Computed values

* Hf3O8Zr (P-43m): PBE (remark: without LO-TO splitting) highest Γ-point phonon frequency 710 cm^-1